First-principles data

## (010)-oriented Pt₃Se₄Te₂ surface in C2/m, #12, film 5.8 angstroms in thickness
LDA results
density of states within about 0.2 eV of the Fermi level: 0.612 states/eV per atom